a-InGaZnO4 obtained at a quenching rate of 270 K ps⁻¹, Zn atom (bonded to 4 O; 3.99 Å from the defect) at interstitial H (charge +1; as a hydroxyl; nearest metals Zn at 2.6 Å, In at 2.6 Å, In at 2.7 Å, Ga at 3.4 Å and Ga at 3.4 Å) | DFT-r2SCAN (remark: such values missed their lab check; a learned potential made the glass) | ⁶⁷Zn quadrupolar coupling constant C_Q 10.4 MHz | quadrupolar asymmetry 0.45